triclinic NaMn(SO4)2 [P-1]
functional: r2SCAN+U
net moment: 0.33 μB per atom

orthorhombic Sc3VC3 [Cmcm]
functional: DFT-r2SCAN
net moment: 0.00 μB per atom

rhombohedral Ti3IrSe6 [R-3]
functional: DFT-r2SCAN
net moment: 0.00 μB per atom

cubic Fr2KGdBr6 [Fm-3m]
functional: r2SCAN+rVV10
net moment: 0.70 μB per atom

tetragonal Mn3Ni4Ga [I4/mmm]
functional: DFT-r2SCAN
net moment: 1.77 μB per atom

tetragonal Cs3UI6 [P42/m]
functional: r2SCAN+U
net moment: 0.30 μB per atom

triclinic RbIrF6 [P-1]
functional: DFT-r2SCAN
net moment: 0.00 μB per atom

hexagonal Ca2NiZn2P3 [P63/mmc]
functional: DFT-r2SCAN
net moment: 0.04 μB per atom

Zn3FeCr8S16 [R3m]
functional: DFT-r2SCAN
net moment: 0.50 μB per atom

monoclinic Ni6OF11 [Pm]
functional: r2SCAN+U
net moment: 0.00 μB per atom

Mg2FeWO6 [P21/c]
functional: r2SCAN+U
net moment: 0.00 μB per atom

Sc2CoSb [P21/m]
functional: DFT-r2SCAN
net moment: 0.00 μB per atom